[r2SCAN+rVV10] hydroxylated α-Al₂O₃(0001) (15.3 bridging OH/nm²), Hf atom (in a molecule with no bond to the surface; bonded to O and 11 C) of intact adsorbed Hf(MeCp)2Me(OMe), areal coverage of 0.73 per square nanometer: bond length d(Hf-O) = 1.98 Å, d_min(Hf–C) = 2.25 Å, distance from Hf to its farthest bonded C neighbor = 2.59 Å, height h above the top non-H atom of the adsorbate-free slab = 4.1 Å